formula; system; theory; remark; core-level Cu 2p3/2 binding energy (from the Fermi level, calibrated to one measured line) [eV]; core-level Cu 2p3/2 binding-energy shift (relative to the substrate's own line) [eV]
Cu(111) (clean surface); "surface Cu atom (bonded to 9 Cu, and to Zn of the adsorbate; level with the adsorbate-free surface's top heavy atom; one of 3 alike) beside reacted ZnCl2 (split into ClZn (on Cu) and Cl (on Cu)), at a coverage of 1.14/nm²"; PBEsol ΔSCF on r²SCAN+rVV10 geometries; "its lab check passed, but had no case like this; other products may be lower"; 932.76; -0.05